Calculated properties

compound, space group, system, functional, remark, surface energy [J m-2]
SnLiS₂(112̄0) surface, R3̄m, 9.4 Å film, r2SCAN+SOC, doubtful: it includes the strain energy of another functional's geometry, 0.15
Ti2ZnSn, I4/mmm, "(100) surface, 8.0 Å film", rev-vdW-DF2, doubtful: it includes the strain energy of another functional's geometry, 1.48
Co₃Fe₂Mn(101) surface, P4/mmm, 10.7 Å film, PBEsol, -, 3.00
Ga₃CuSc₂(112̄0) surface, P3m1, 4.2 Å film, HSE06, doubtful: it includes the strain energy of another functional's geometry, 1.46
ScCo4Sb2, P42/mnm, "(100) surface, 7.3 Å film", BEEF-vdW, doubtful: it includes the strain energy of another functional's geometry, 1.17
Sn₂AuRh(101̄0) surface, P3̄m1, 10.8 Å film, PBEsol, -, 1.00
Sn₃PdBa(100) surface, I4mm, 9.8 Å film, r²SCAN, -, 0.63
AlAu₆Pd₂(100) surface, C2/m, 14.1 Å film, PET-OMAD-S (machine-learned potential), -, 1.17
ZnInGeAs3, Cm, "(010) surface, 4.1 Å film", r2SCAN+D3(BJ)-ATM, -, 0.59
GaAl4P4As, Cm, "(010) surface, 3.9 Å film", r2SCAN+D4, doubtful: it includes the strain energy of another functional's geometry, 0.87
Co₅Fe₂Ti(100) surface, I4/mmm, 7.7 Å film, r²SCAN, doubtful, 2.40
NaSO₂(001) surface, P2/c, 8.6 Å film, MACE-MPA-0 (machine-learned potential), -, 0.29
Hf6AlAs2, P-62m, "(10-10) surface, 12.5 Å film", PBEsol, -, 1.93
Ni₃Si₄(112̄0) surface, R3̄m, 9.0 Å film, HSE06, doubtful: it includes the strain energy of another functional's geometry, 1.71
ordered Mg₀.₂₅Hg₀.₇₅Se₀.₂₅Te₀.₇₅(112̄0) surface, R3m, 9.1 Å film, PBEsol, -, 0.20
InAg₂Mg₂(100) surface, P4/mbm, 3.8 Å film, r²SCAN, -, 0.86